Within rSCAN, SiSn (space group Pm-3m) is found to have a Fermi velocity averaged over the Fermi surface of 14.38 10⁵ m/s.